Calculations on monoclinic LiYCl4 (C2/m) with r2SCAN+D3(BJ) yield a lowest optical phonon at the zone centre (negative if imaginary) of 71.09 cm⁻¹.

With DFT (LDA), we obtain for orthorhombic W5Al (Cmmm) a density of states within about 0.2 eV of the Fermi level of 0.815 states/eV per atom.